PET-MAD-S 1.6+D3(BJ) (machine-learned potential) gives a free-standing 2D crystal of Bi2Te2S an enthalpy of formation of -0.32 eV/atom.